r2SCAN meta-GGA predicts that rubidium silver germanide (RbAg3Ge2) in Pmmn has a calculated density of 6.06 g cm⁻³, a formation energy ΔEcp relative to the most competing phases of 184 meV/atom, a cohesive energy (E_coh) of 2.78 eV atom⁻¹ and a DOS at the Fermi level of 0.21 per eV per atom.
HSE06, of the electrons alone, at long wavelengths gives TeO3 in R-3c a birefringence δ of 0.071 and a n of 2.033.
r2SCAN meta-GGA gives CaF2 in Fm-3m (no spin) a formation energy of -4.2 eV atom⁻¹. Experiment gives CaF2 (fluorite, Fm-3m) a formation enthalpy of -1219.6 kJ/mol (298.15 K).
r²SCANh gives bismuth gallium niobium sulfide (Bi7Ga16NbS32) in I4 (remark: the magnetic order is undecided) a total magnetic moment per atom of 0.0 μB per atom.
r²SCAN+DMFT at 1200 K with a fixed double counting predicts that the Fe-Ir compound FeIr in Pm-3m (double counting: fixed, kelvin: 1200) has a magnetic-ion character at the poorer band edge in DMFT, set to 0 if gapless or if a wide band determines the gap of 0.00 %.
TASK predicts that SrGa2O(BO3)2 in R-3c has a computed TASK band gap indirectness (E_dir − Eg) of 0.00 eV.
r2SCAN meta-GGA predicts that the (001) surface of La9Al3N2 in P4/mmm has a ΔE_ads of undissociated H2 at the r²SCAN level of -0.18 eV.
r²SCAN+rVV10 predicts that Y3ZrO6 in R-3 has a shear modulus G of 62 GPa and a Young's modulus E of 164 GPa.
r²SCAN+rVV10 gives TaVReS6 in P1 a calculated density of 6.30 g cm⁻³, a formation energy ΔEcp relative to the most competing phases of -6 meV/atom, a cohesive energy (E_coh) of 5.43 eV atom⁻¹ and a DOS at the Fermi level of 0.38 per eV per atom.
HSE06 hybrid DFT gives thallium hafnium bromide (Tl2HfBr6) in R-3 a computed lowest direct bandgap of 4.10 eV and a computed Eg^SOC of 3.96 eV.
r2SCAN meta-GGA gives strontium niobium oxide (Sr2Nb5O9) in P4/mmm a shear modulus G of 109 GPa and a Young's modulus E of 276 GPa.
r²SCAN+rVV10 predicts that the (0001) surface of Pd2BiSe in P-6m2 has an electron work function of 5.5 eV.
r²SCAN+rVV10 gives the (001) surface of NbPdTe5 in Pnma a specific surface energy of 0.2 J m⁻².
r2SCAN meta-GGA gives strontium diselenite (SrSe2O5) in P-1 an atomic volume of 16 Å³ per atom.
r2SCAN meta-GGA gives Ca4Al2N in Cmmm a shear modulus G of 39 GPa and a Young's modulus E of 92 GPa.
HSE06 hybrid DFT gives luzonite Ga3AlAs4 in P-43m a computed Eg of 1.7 eV. As measured, Ga0.75Al0.25As (alloy, F-43m) has a band gap of 1.81 eV (film, 300 K, direct, reflectivity).